* AuPdCoFe3 (space group #38), with the lattice vectors of Fe3CoPdNi: PBEsol net magnetic moment 1.63 μB per atom